ordered Sb$_{2}$Te$_{0.5}$Se$_{2.5}$ [P2$_{1}$/c, no. 14]; r²SCAN+rVV10; volume 29.8 Å³ per atom
BaPaW$_{2}$N$_{6}$ [P4/mmm, no. 123]; r²SCAN+rVV10; volume 15.1 Å³ per atom